DFT results

When vacancy-mediated migration of Fe in nickel disilicide (NiSi₂) (Fm-3m) (substituting for Ni, as a complex with a vacant Ni site) is calculated with DFT-r2SCAN, the net Bader charge of the Fe atom in the transition state is -0.18 e, the Fe magnetic moment at the saddle point is 1.76 μ_B, the saddle-point relaxation volume is 4.9 Å3, the shortest Fe-Si interatomic distance at the saddle point is 2.17 angstrom and the shortest Fe-Ni interatomic distance at the saddle point is 2.53 angstrom. We ran DFT-r2SCAN on Feᵢ migration in tantalum heminitride (Ta₂N) (P-31m) and found that its net Bader charge of the Fe atom in the transition state is -0.87 e, its Fe magnetic moment at the saddle point is 1.00 μ_B, its saddle-point relaxation volume is 12.9 Å3 and its shortest Fe-Ta interatomic distance at the saddle point is 2.06 angstrom.